Computed values

MgScNi₄ [F-43m], neutral scandium vacancy, pure-element reservoirs, 24-atom supercell by MS1 (remark: doubtful: it includes the strain energy of another functional's geometry) → energy of formation 3.76 eV
Re2S3Se [P-1], sheet, 1 layer by DFT-LDA → electron affinity (EA) 4.72 eV
Pb2CdO2Cl2 [C2/m], sheet, 1 layer by r2SCAN+rVV10 → calculated min. direct gap 3.633 eV
Li3PS4 [Pmn21], Cl substituting for S (site 1 of 3), 1 in 16 by HSE06 hybrid DFT → calculated widest band gap in the vicinity of the Fermi level 1.731 eV, calculated energy separation between the highest filled and lowest empty states 1.731 eV, net spin magnetic moment per cell 1 μB, max. atomic spin moment m_s 0.278 μB
SrZn₂Sn₂ (100) surface [P2₁/m], thickness t = 9.4 Å by HSE06 hybrid DFT → work function 3.80 eV
HfZrSn [P31m], sodium at the hafnium position, 1 out of 9 by SOGGA → ΔE_sub 1.73 eV
K₂Na₂HgAs₂ [R-3m] by GGA-PBEsol → minimum optical phonon frequency ω_min at the Γ point (imaginary modes negative) 32.57 1/cm
Cu4Ag2PdIn3Sn2 [Pm] by r2SCAN meta-GGA → average volume per atom 19.4 Å3/atom
Zr₃PtNiAuZn₃ [P3], scandium at the zirconium position, 1 out of 9 by r2SCAN+SOC → D(E) averaged from about 0.4 eV below to about 0.4 eV above E_F 0.567 states/eV per atom
MnPt₂Ag [P2/m], copper at the platinum position, 1 out of 16 by GGA-PBEsol → ΔE_sub 0.49 eV
HfMn2P2 [I4/mmm], (100) surface, 7.6 Å film by r2SCAN meta-GGA (remark: doubtful) → work function 4.38 eV
Nb₃Ir [Pm-3n], manganese at the niobium position, 1 out of 24 by BEEF-vdW (remark: doubtful) → net spin magnetic moment per cell 2.102 μB